Co2Si (space group Pnma), Co randomly substituted for Si, 9% Si-site defects, equivalent to 3.1 in every 100 lattice sites, spins initialized ferromagnetically by PBEsol (remark: any ferromagnetism of this host is weak, and may not be real) → mean absolute value of the on-site magnetic moments mi 0.36 Bohr magnetons, max. abs. site magnetic moment 1.73 Bohr magnetons